formula, symmetry, case, functional, result
SrInSn2, P4/mmm, -, DFT (r2SCAN), α_sol (flat surface) 20 %; plasmonic figure of merit −ε′/ε″ at 633 nm 1.11; reflectance at 633 nm 76 %; luminous transmittance in daylight (10 nm film) 22 %
YAlGe, Cmcm, -, DFT (r2SCAN), α_sol (flat surface) 46 %; plasmonic figure of merit −ε′/ε″ at 300 nm 0.35; reflectance at 300 nm 55 %; luminous transmittance in daylight (10 nm film) 22 %; polarization contrast in reflectance at 300 nm 15 points; intermediate-to-maximum principal plasma frequency ratio 0.87
orthorhombic OsO₂Cl, Cmcm, -, DFT (r2SCAN), α_sol (flat surface) 45 %; luminous transmittance in daylight (20 nm film) 50 %
cubic Li₁₂BaSn, Fm3̄c, -, DFT (r2SCAN), α_sol (flat surface) 28 %; plasmonic figure of merit −ε′/ε″ at 555 nm 1.99; reflectance at 555 nm 72 %; luminous transmittance in daylight (10 nm film) 67 %; polarization contrast in reflectance at 555 nm 0 points; intermediate-to-maximum principal plasma frequency ratio 1
cubic CaMgIn₆, Fm3̄m, -, DFT (r2SCAN), α_sol (flat surface) 13 %; plasmonic figure of merit −ε′/ε″ at 633 nm 2.54; reflectance at 633 nm 89 %; luminous transmittance in daylight (10 nm film) 20 %; polarization contrast in reflectance at 633 nm 0 points; mean imaginary relative permittivity ε″ due to interband transitions in the 800–2500 nm range 69.1
orthorhombic YGa, Cmcm, -, r²SCAN+rVV10, α_sol (flat surface) 52 %; plasmonic figure of merit −ε′/ε″ at 633 nm 0.00; reflectance at 633 nm 48 %; luminous transmittance in daylight (10 nm film) 35 %; polarization contrast in reflectance at 633 nm 11 points
CsCl-type mercuric telluride, -, -, r²SCAN+rVV10, α_sol (flat surface) 29 %; plasmonic figure of merit −ε′/ε″ at 800 nm 1.33
hexagonal SrCu₂Si, P6₃/mmc, -, DFT (r2SCAN), α_sol (flat surface) 44 %; plasmonic figure of merit −ε′/ε″ at 633 nm 0.21; reflectance at 633 nm 60 %; daylight transmission through a film of thickness 10 nm 41 %
rhombohedral Zr₄CN₂S₂, R3̄m, "wavelength: 633, thickness: 10", DFT-PBE, α_sol (flat surface) 60 %; daylight transmission through a film of thickness 10 nm 51 %; hyperbolic bandwidth 0.59 eV
A15 Mo₃Pt, Pm3̄n, -, DFT (r2SCAN), α_sol (flat surface) 30 %; plasmonic figure of merit −ε′/ε″ at 633 nm 0.20; reflectance at 633 nm 69 %; luminous transmittance in daylight (10 nm film) 9 %
MoSi2-type Ti2Pd, I4/mmm, -, DFT (r2SCAN), α_sol (flat surface) 39 %; plasmonic figure of merit −ε′/ε″ at 633 nm 0.20; reflectance at 633 nm 62 %; luminous transmittance in daylight (10 nm film) 19 %; polarization contrast in reflectance at 633 nm 16 points; intermediate-to-maximum principal plasma frequency ratio 1
tetragonal RhAuAl₄, I4₁/amd, -, DFT (r2SCAN), α_sol (flat surface) 22 %; plasmonic figure of merit −ε′/ε″ at 633 nm 2.96; reflectance at 633 nm 85 %; luminous transmittance in daylight (10 nm film) 56 %
B2 ScRu, -, -, DFT (r2SCAN), α_sol (flat surface) 38 %; plasmonic figure of merit −ε′/ε″ at 633 nm 0.00; reflectance at 633 nm 28 %; luminous transmittance in daylight (10 nm film) 38 %; polarization contrast in reflectance at 633 nm 0 points; mean imaginary relative permittivity ε″ due to interband transitions in the 800–2500 nm range 7.1
ScGa, Pm-3m, -, DFT (r2SCAN), α_sol (flat surface) 42 %; plasmonic figure of merit −ε′/ε″ at 555 nm 0.11; reflectance at 555 nm 58 %; luminous transmittance in daylight (10 nm film) 18 %; polarization contrast in reflectance at 555 nm 0 points; intermediate-to-maximum principal plasma frequency ratio 1
orthorhombic NaPbBi, Cmmm, -, r²SCAN+rVV10, α_sol (flat surface) 28 %; plasmonic figure of merit −ε′/ε″ at 250 nm 0.57; intermediate-to-maximum principal plasma frequency ratio 0.96
tetragonal SrBe₂Ge₂, P4/nmm, -, DFT (r2SCAN), α_sol (flat surface) 49 %; plasmonic figure of merit −ε′/ε″ at 800 nm 0.09; reflectance at 800 nm 54 %; luminous transmittance in daylight (10 nm film) 41 %; polarization contrast in reflectance at 800 nm 28 points
orthorhombic Sr₃Tl₂Ge, Cmcm, -, r²SCAN+rVV10, α_sol (flat surface) 50 %; plasmonic figure of merit −ε′/ε″ at 633 nm 0.00; reflectance at 633 nm 49 %; luminous transmittance in daylight (10 nm film) 26 %; polarization contrast in reflectance at 633 nm 30 points
trigonal HgTi₂Si₂N₅, P3̄m1, -, r²SCAN+rVV10, α_sol (flat surface) 48 %; plasmonic figure of merit −ε′/ε″ at 633 nm 0.49; reflectance at 633 nm 52 %
hexagonal Lu₃Si₅, P6̄2m, -, DFT (r2SCAN), α_sol (flat surface) 42 %; plasmonic figure of merit −ε′/ε″ at 633 nm 0.00; reflectance at 633 nm 55 %; luminous transmittance in daylight (10 nm film) 16 %
tetragonal Au₂Zn₂Sn, I4/mmm, -, DFT (r2SCAN), α_sol (flat surface) 23 %; plasmonic figure of merit −ε′/ε″ at 633 nm 0.97; reflectance at 633 nm 74 %; luminous transmittance in daylight (10 nm film) 19 %; polarization contrast in reflectance at 633 nm 16 points; intermediate-to-maximum principal plasma frequency ratio 1
hexagonal LuPdGe, P6̄2m, -, DFT (r2SCAN), α_sol (flat surface) 47 %; plasmonic figure of merit −ε′/ε″ at 633 nm 0.06; reflectance at 633 nm 59 %; luminous transmittance in daylight (10 nm film) 26 %
tetragonal Ca₂NiIrN₂, P4₂/mnm, -, r²SCAN+rVV10, α_sol (flat surface) 49 %; plasmonic figure of merit −ε′/ε″ at 633 nm 0.08; reflectance at 633 nm 46 %
SrCu2Sn2, C2/m, -, DFT (r2SCAN), α_sol (flat surface) 46 %; plasmonic figure of merit −ε′/ε″ at 532 nm 0.00; reflectance at 532 nm 49 %; luminous transmittance in daylight (10 nm film) 28 %
orthorhombic LuNi, Pnma, -, DFT (r2SCAN), α_sol (flat surface) 39 %; plasmonic figure of merit −ε′/ε″ at 633 nm 0.22; reflectance at 633 nm 59 %; luminous transmittance in daylight (10 nm film) 24 %; polarization contrast in reflectance at 633 nm 4 points; mean imaginary relative permittivity ε″ due to interband transitions in the 800–2500 nm range 40.5
Ca2MgCd, Fm-3m, -, DFT (r2SCAN), α_sol (flat surface) 33 %; plasmonic figure of merit −ε′/ε″ at 555 nm 0.34; reflectance at 555 nm 51 %; luminous transmittance in daylight (10 nm film) 36 %; polarization contrast in reflectance at 555 nm 0 points
tetragonal BaZn₂Al₂, I4/mmm, -, DFT (r2SCAN), α_sol (flat surface) 40 %; plasmonic figure of merit −ε′/ε″ at 300 nm 0.73; reflectance at 300 nm 60 %; luminous transmittance in daylight (10 nm film) 21 %; polarization contrast in reflectance at 300 nm 15 points
cubic ThSb (thorium monoantimonide), Pm3̄m, -, DFT (r2SCAN), α_sol (flat surface) 51 %; plasmonic figure of merit −ε′/ε″ at 800 nm 0.00; reflectance at 800 nm 45 %; luminous transmittance in daylight (10 nm film) 19 %
NiAs-type TiSb, P63/mmc, -, DFT (r2SCAN), α_sol (flat surface) 52 %; plasmonic figure of merit −ε′/ε″ at 633 nm 0.00; reflectance at 633 nm 46 %; luminous transmittance in daylight (10 nm film) 24 %
hexagonal RaZn₂, P6/mmm, -, DFT (r2SCAN), α_sol (flat surface) 32 %; plasmonic figure of merit −ε′/ε″ at 555 nm 1.10; reflectance at 555 nm 64 %; luminous transmittance in daylight (10 nm film) 45 %; polarization contrast in reflectance at 555 nm 26 points; intermediate-to-maximum principal plasma frequency ratio 1
cubic LiHfCu₄, F4̄3m, -, DFT (r2SCAN), α_sol (flat surface) 33 %; plasmonic figure of merit −ε′/ε″ at 633 nm 0.61; reflectance at 633 nm 64 %; luminous transmittance in daylight (10 nm film) 32 %; polarization contrast in reflectance at 633 nm 0 points; mean imaginary relative permittivity ε″ due to interband transitions in the 800–2500 nm range 56.5
B2 ScCo, -, -, DFT (r2SCAN), α_sol (flat surface) 48 %; plasmonic figure of merit −ε′/ε″ at 633 nm 0.00; reflectance at 633 nm 49 %; luminous transmittance in daylight (10 nm film) 24 %; polarization contrast in reflectance at 633 nm 1 points; intermediate-to-maximum principal plasma frequency ratio 1
hexagonal Nb₃S₄, P6₃/m, -, r²SCAN+rVV10, α_sol (flat surface) 57 %; plasmonic figure of merit −ε′/ε″ at 633 nm 0.00; reflectance at 633 nm 40 %; luminous transmittance in daylight (10 nm film) 30 %; polarization contrast in reflectance at 633 nm 3 points; intermediate-to-maximum principal plasma frequency ratio 0.32